Simulation summary

anatase HfO2 (I41/amd), at 9 GPa by vdW-DF-cx (remark: doubtful: it includes the strain energy of another functional's geometry) → enthalpy difference with respect to the cubic fluorite structure 203.2 meV atom⁻¹